At the LAK on r2SCAN geometries level, an O atom (bonded to 3 In and 1 Ga; 3.56 Å from the defect) at an O vacancy holding one H (charge +1; as H on metal; the missing O was bonded to 3 In and 1 Ga; nearest metals Ga at 1.8 Å, In at 2.2 Å, In at 2.3 Å, In at 2.8 Å and Ga at 3.4 Å) in a-InGaO (In:Ga = 3:1) (remark: such values missed their lab check; a learned potential made the glass) shows a ¹⁷O quadrupole coupling C_Q (eQV_zz/h) of 2.44 MHz.
According to HSE06 on r2SCAN geometries, an O atom (bonded to 3 In and 1 Zn; 3.16 Å from the defect) at an O vacancy (charge +2; the missing O was bonded to 2 In and 1 Zn; nearest metals In at 2.4 Å, Zn at 2.5 Å, In at 2.6 Å, In at 3.3 Å and In at 3.6 Å) in amorphous In-Ga-Zn-O (In:Ga:Zn = 10:1:1) (remark: such values missed their lab check; a learned potential made the glass; the structure isn't a minimum in HSE06; includes a lasting rearrangement of the glass) has a ¹⁷O quadrupole coupling C_Q (eQV_zz/h) of -4.00 MHz.
At the r²SCAN level, an O atom (bonded to 1 In and 2 Ga; 1.80 Å from the defect) at interstitial H (charge +1; as a hydroxyl; nearest metals Ga at 2.6 Å, Ga at 2.6 Å, Ga at 2.7 Å, Ga at 3.1 Å and In at 3.3 Å) in a-InGaO (In:Ga = 1:2) (remark: such values missed their lab check; a learned potential made the glass; includes a lasting rearrangement of the glass) shows a ¹⁷O quadrupole coupling C_Q (eQV_zz/h) of -3.95 MHz and an asymmetry parameter η of the electric field gradient tensor of 0.52.
According to HSE06 on r2SCAN geometries, an O atom (bonded to 3 Ga; 3.06 Å from the defect) at an O vacancy holding one H (charge -1; as H on metal; the missing O was bonded to 3 Ga; nearest metals Ga at 1.7 Å, Ga at 1.7 Å, Ga at 1.7 Å, Ga at 3.5 Å and Ga at 3.7 Å) in amorphous In-Ga-Zn oxide (In:Ga:Zn = 1:4:1) (remark: such values missed their lab check; a learned potential made the glass; metals trap two of the electrons, and in HSE06 such forms are almost never as stable as charge +1; the sign means little, as η is near 1) has a ¹⁷O quadrupole coupling C_Q (eQV_zz/h) of -5.16 MHz.
According to r2SCAN with semicore states, an O atom (bonded to 3 Ga at 1.85 to 1.87 Å) (the higher in coupling of 2 such) in a-InGaO (In:Ga = 1:5) (pristine, quenched model 3) (remark: such values missed their lab check; a learned potential made the glass) has a ¹⁷O quadrupole coupling C_Q (eQV_zz/h) of 7.04 MHz.
According to LAK on r2SCAN geometries, an O atom (bonded to 1 In and 2 Ga; 2.85 Å from the defect) at an O vacancy holding one H (charge +1; as H on metal; the missing O was bonded to 2 In and 2 Ga; nearest metals Ga at 2.1 Å, In at 2.2 Å, Ga at 2.4 Å, In at 2.9 Å and In at 3.4 Å) in a-InGaO (In:Ga = 1:1) (remark: such values missed their lab check; a learned potential made the glass; the structure isn't a minimum in HSE06) has a ¹⁷O quadrupole coupling C_Q (eQV_zz/h) of 5.47 MHz.
At the r²SCAN level, an O atom (bonded to 2 Ga and 1 Zn; 3.57 Å from the defect) at interstitial H (charge +1; as a hydroxyl; nearest metals Zn at 2.4 Å, Zn at 2.5 Å, Ga at 2.6 Å, Zn at 2.7 Å and Ga at 3.4 Å) in amorphous Ga-Zn oxide (Ga:Zn = 1:2) (remark: such values missed their lab check; a learned potential made the glass; includes a lasting rearrangement of the glass) shows a ¹⁷O quadrupole coupling C_Q (eQV_zz/h) of 4.96 MHz and an asymmetry parameter η of the electric field gradient tensor of 0.21.
According to LAK on r2SCAN geometries, an O atom (bonded to 2 In and 1 Ga; 2.91 Å from the defect) at an O vacancy (charge +2; the missing O was bonded to 3 In; nearest metals In at 2.3 Å, In at 2.6 Å, Ga at 2.9 Å, In at 3.3 Å and Ga at 3.4 Å) in a-InGaO (In:Ga = 2:1) (remark: such values missed their lab check; a learned potential made the glass; the sign means little, as η is near 1) has a ¹⁷O quadrupole coupling C_Q (eQV_zz/h) of -4.68 MHz.
According to LAK on r2SCAN geometries, an O atom (bonded to 2 In and 1 Zn at 1.98 to 2.15 Å) in amorphous In-Ga-Zn-O (In:Ga:Zn = 2:1:3) (pristine, quenched model 4) (remark: such values missed their lab check; a learned potential made the glass) has a ¹⁷O quadrupole coupling C_Q (eQV_zz/h) of -3.40 MHz.
At the LAK on r2SCAN geometries level, an O atom (bonded to 1 In, 1 Ga and 2 Zn; 3.85 Å from the defect) at interstitial H (charge +1; as a hydroxyl; nearest metals Ga at 2.4 Å, Zn at 2.5 Å, In at 2.9 Å, Zn at 3.0 Å and Ga at 3.3 Å) in amorphous InGaZnO₄ quenched at 3 K/ps (remark: such values missed their lab check; a learned potential made the glass) shows a ¹⁷O quadrupole coupling C_Q (eQV_zz/h) of -3.40 MHz.
According to r²SCAN, an O atom (bonded to 4 Zn; 3.47 Å from the defect) at an O vacancy (charge 0; the missing O was bonded to 3 Zn; nearest metals Zn at 1.5 Å, Zn at 1.7 Å, Zn at 1.7 Å, Zn at 2.9 Å and Zn at 3.2 Å) in a-InZnO (In:Zn = 1:2) (remark: such values missed their lab check; a learned potential made the glass) has a ¹⁷O quadrupole coupling C_Q (eQV_zz/h) of 2.17 MHz and an asymmetry parameter η of the electric field gradient tensor of 0.77.
According to LAK on r2SCAN geometries, an O atom (bonded to 3 In and 1 Zn at 1.97 to 2.37 Å) in a-InZnO (In:Zn = 2:1) (pristine, quenched model 7) (remark: such values missed their lab check; a learned potential made the glass) has a ¹⁷O quadrupole coupling C_Q (eQV_zz/h) of -3.45 MHz.
According to r²SCAN, an O atom (bonded to 1 Ga and 2 Zn; 3.25 Å from the defect) at an O vacancy holding two H (charge +2; as one H on metal and a hydroxyl; the missing O was bonded to 1 In and 2 Ga; nearest metals Ga at 1.9 Å, In at 1.9 Å, Ga at 3.1 Å, Ga at 3.2 Å and Ga at 3.6 Å) in amorphous In-Ga-Zn-O (In:Ga:Zn = 2:3:1) (remark: such values missed their lab check; a learned potential made the glass; includes a lasting rearrangement of the glass) has a ¹⁷O quadrupole coupling C_Q (eQV_zz/h) of 3.99 MHz and an asymmetry parameter η of the electric field gradient tensor of 0.83.
At the r²SCAN level, an O atom (bonded to 2 In and 1 Ga; 2.84 Å from the defect) at an O vacancy holding two H (charge +2; as one H on metal and a hydroxyl; the missing O was bonded to 2 In and 2 Ga; nearest metals Ga at 1.7 Å, In at 2.3 Å, In at 2.4 Å, Ga at 2.6 Å and In at 3.5 Å) in amorphous In-Ga-Zn-O (In:Ga:Zn = 3:2:1) (remark: such values missed their lab check; a learned potential made the glass) shows a ¹⁷O quadrupole coupling C_Q (eQV_zz/h) of 5.81 MHz and an asymmetry parameter η of the electric field gradient tensor of 0.64.
According to r²SCAN, an O atom (bonded to 1 Ga and 2 Zn; 2.83 Å from the defect) at an O vacancy (charge 0; the missing O was bonded to 1 Ga and 3 Zn; nearest metals Zn at 1.6 Å, Zn at 1.6 Å, Zn at 1.9 Å, Ga at 2.2 Å and Ga at 3.2 Å) in a-GaZnO (Ga:Zn = 1:1) (remark: such values missed their lab check; a learned potential made the glass) has a ¹⁷O quadrupole coupling C_Q (eQV_zz/h) of 3.84 MHz and an asymmetry parameter η of the electric field gradient tensor of 0.40.
According to HSE06 on r2SCAN geometries, an O atom (bonded to 4 In; 3.26 Å from the defect) at an O vacancy (charge 0; the missing O was bonded to 3 In; nearest metals In at 1.6 Å, In at 1.9 Å, In at 2.1 Å, In at 3.6 Å and In at 3.6 Å) in a-InZnO (In:Zn = 5:1) (remark: such values missed their lab check; a learned potential made the glass) has a ¹⁷O quadrupole coupling C_Q (eQV_zz/h) of 1.77 MHz.
At the r²SCAN level, an O atom (bonded to 3 Ga; 2.52 Å from the defect) at an O vacancy holding two H (charge 0; as two H on metals; the missing O was bonded to 3 Ga; nearest metals Ga at 1.7 Å, Ga at 1.9 Å, Ga at 2.3 Å, Ga at 3.3 Å and Ga at 3.4 Å) in amorphous Ga-Zn oxide (Ga:Zn = 5:1) (remark: such values missed their lab check; a learned potential made the glass) shows a ¹⁷O quadrupole coupling C_Q (eQV_zz/h) of 4.43 MHz and an asymmetry parameter η of the electric field gradient tensor of 0.47.
According to LAK on r2SCAN geometries, an O atom (bonded to 1 In and 2 Zn at 1.92 to 2.07 Å) in a-InZnO (In:Zn = 1:1) (pristine, quenched model 7) (remark: such values missed their lab check; a learned potential made the glass) has a ¹⁷O quadrupole coupling C_Q (eQV_zz/h) of 4.11 MHz.
According to r²SCAN, an O atom (bonded to 2 Ga and 1 Zn; 3.17 Å from the defect) at an O vacancy holding two H (charge +2; as one H on metal and a hydroxyl; the missing O was bonded to 1 In, 1 Ga and 1 Zn; nearest metals Zn at 1.9 Å, Ga at 2.1 Å, In at 2.9 Å, Ga at 3.3 Å and Ga at 3.3 Å) in amorphous In-Ga-Zn-O (In:Ga:Zn = 1:2:1) (remark: such values missed their lab check; a learned potential made the glass) has a ¹⁷O quadrupole coupling C_Q (eQV_zz/h) of 5.11 MHz and an asymmetry parameter η of the electric field gradient tensor of 0.05.
According to HSE06 on r2SCAN geometries, an O atom (bonded to 1 In, 1 Ga and 2 Zn; 3.97 Å from the defect) at interstitial H (charge -1; as a hydroxyl; nearest metals Zn at 2.4 Å, Zn at 2.4 Å, Zn at 2.4 Å, Ga at 2.6 Å and In at 2.7 Å) in amorphous In-Ga-Zn-O (In:Ga:Zn = 5:1:6) (remark: such values missed their lab check; a learned potential made the glass; it may ionize in a larger cell; metals trap two of the electrons, and in HSE06 such forms are almost never as stable as charge +1; includes a lasting rearrangement of the glass) has a ¹⁷O quadrupole coupling C_Q (eQV_zz/h) of -2.81 MHz.
At the LAK on r2SCAN geometries level, an O atom (bonded to 2 Ga and 1 Zn; to 2 Ga and 2 Zn without the defect; 2.92 Å from the defect) at an O vacancy with one H 3.7 Å away (charge -1; as H on metal; the missing O was bonded to 1 Ga and 3 Zn; the metals nearest to the vacant site are Ga at 1.3 Å, Ga at 1.7 Å, Zn at 2.3 Å, Zn at 3.3 Å and Zn at 3.4 Å) in amorphous In-Ga-Zn-O (In:Ga:Zn = 1:3:6) (remark: such values missed their lab check; a learned potential made the glass; metals trap two of the electrons, and in HSE06 such forms are almost never as stable as charge +1) shows a ¹⁷O quadrupole coupling C_Q (eQV_zz/h) of 4.77 MHz.
According to LAK on r2SCAN geometries, an O atom (bonded to 1 In and 3 Zn; 3.57 Å from the defect) at interstitial H (charge +1; as a hydroxyl; nearest metals Zn at 2.4 Å, Zn at 2.4 Å, Zn at 2.5 Å, Zn at 2.5 Å and In at 3.0 Å) in amorphous In-Zn oxide (In:Zn = 1:3) (remark: such values missed their lab check; a learned potential made the glass; includes a lasting rearrangement of the glass) has a ¹⁷O quadrupole coupling C_Q (eQV_zz/h) of -3.37 MHz.
At the r2SCAN with semicore states level, an O atom (bonded to 2 Ga and 2 Zn at 1.85 to 2.27 Å) in a-GaZnO (Ga:Zn = 2:1) (pristine, quenched model 5) (remark: such values missed their lab check; a learned potential made the glass) shows a ¹⁷O quadrupole coupling C_Q (eQV_zz/h) of -3.32 MHz.
At the r²SCAN level, an O atom (bonded to 3 In and 1 Ga; 3.90 Å from the defect) at interstitial H (charge +1; as a hydroxyl; nearest metals Zn at 2.3 Å, In at 2.6 Å, In at 2.6 Å, In at 2.6 Å and In at 3.0 Å) in amorphous In-Ga-Zn-O (In:Ga:Zn = 3:1:1) (remark: such values missed their lab check; a learned potential made the glass; the structure isn't a minimum in HSE06; includes a lasting rearrangement of the glass) shows a ¹⁷O quadrupole coupling C_Q (eQV_zz/h) of 2.62 MHz and an asymmetry parameter η of the electric field gradient tensor of 0.57.
At the HSE06 on r2SCAN geometries level, an O atom (bonded to 1 Ga and 3 Zn; 3.56 Å from the defect) at interstitial H (charge +1; as a hydroxyl; nearest metals Zn at 2.3 Å, Zn at 2.3 Å, Zn at 2.5 Å, Zn at 2.6 Å and Zn at 2.6 Å) in a-GaZnO (Ga:Zn = 1:5) (remark: such values missed their lab check; a learned potential made the glass; the sign means little, as η is near 1) shows a ¹⁷O quadrupole coupling C_Q (eQV_zz/h) of -2.61 MHz.
According to LAK on r2SCAN geometries, an O atom (of a hydroxyl; neighbours Ga at 2.05 Å (which has 6 O), In at 2.26 Å (5 O), In at 2.34 Å (6 O); H at 0.991 Å; 0.99 Å from the defect) at interstitial H (charge +1; as a hydroxyl; nearest metals Ga at 2.7 Å, In at 2.7 Å, In at 2.8 Å, In at 2.9 Å and In at 3.0 Å) in amorphous In-Ga-Zn-O (In:Ga:Zn = 4:1:1) (remark: such values missed their lab check; a learned potential made the glass; includes a lasting rearrangement of the glass) has a ¹⁷O quadrupole coupling C_Q (eQV_zz/h) of -4.97 MHz and an asymmetry parameter η of the electric field gradient tensor of 0.63.
At the LAK on r2SCAN geometries level, an O atom (bonded to 1 In and 2 Ga at 1.83 to 2.12 Å) in amorphous In-Ga-Zn-O (In:Ga:Zn = 1:3:2) (pristine, quenched model 8) (remark: such values missed their lab check; a learned potential made the glass) shows a ¹⁷O quadrupole coupling C_Q (eQV_zz/h) of 4.56 MHz.
According to r²SCAN, an O atom (bonded to 1 In and 2 Zn; 2.93 Å from the defect) at interstitial H (charge -1; as H on metal; nearest metals Zn at 1.7 Å, Zn at 1.7 Å, Zn at 2.1 Å, Zn at 2.6 Å and In at 3.1 Å) in a-InZnO (In:Zn = 1:5) (remark: such values missed their lab check; a learned potential made the glass; usually not the lowest form at this charge) has a ¹⁷O quadrupole coupling C_Q (eQV_zz/h) of 4.19 MHz and an asymmetry parameter η of the electric field gradient tensor of 0.79.